Q: What does HSE give for Sr3Ga2O6 (I4/mmm, #139)?
A: The magnetization M is 0.00 μB/atom.

Task: estimate the r2SCAN+rVV10 result for Mg2TeS (R3m).
Answer: magnetization M 0.00 μB/atom

Task: estimate the r²SCAN result for Sc3S4 (I4/mmm, #139).
Answer: magnetization M 0.00 μB/atom

Q: What does r²SCAN give for LuInO3 (P63cm, #185)?
A: The magnetization M is 0.00 μB/atom.